First-principles data

Crystal	Symmetry	Functional	Remark	Maximum zone-center phonon frequency (no LO-TO splitting) [cm-1]
WNb3C2N2	P3m1	BEEF-vdW	without LO-TO splitting	700
Ir2NiSn	P4/mmm	MACE-MPA-0 (machine-learned potential)	without LO-TO splitting	193